Calculated properties

compound; case; functional; remark; result
Si vacancy near the interface of a SiO₂ layer on 4H-SiC(11̄00); 4-fold C-coordinated site in 4H-SiC, 3.7 Å away from interface 1; hybrid DFT (HSE06); "one site in one model; the defect moves or rebonds away from this site; this method missed its lab check"; "vertical +1 → 0 trap level referenced to the VBM of 4H-SiC 2.47 eV; E_rel (q: +1 → 0, after the vertical transition) 0.49 eV; vertical 0 → +1 trap level referenced to the VBM of 4H-SiC 1.45 eV; E_rel (q: 0 → +1, after the vertical transition) 0.53 eV; configuration-coordinate difference ΔQ between the +1 and 0 charge states 1.8 amu^½ Å"
a C vacancy near the interface of Al2O3 on 4H-SiC(0001); 5.9 Å into the 4H-SiC from interface 2, the C face, (000-1), of 4H-SiC against Al2O3, at a site bonded to 4 Si; hybrid DFT (HSE06); "one site in one model; a metastable level; this method missed its lab check; includes rebonding"; "vertical -1 → -2 trap level referenced to the VBM of 4H-SiC 3.55 eV; E_rel (q: -1 → -2, after the vertical transition) 0.77 eV; vertical -2 → -1 trap level referenced to the VBM of 4H-SiC 2.18 eV; E_rel (q: -2 → -1, after the vertical transition) 0.61 eV; configuration-coordinate difference ΔQ between the -1 and -2 charge states 2.6 amu^½ Å"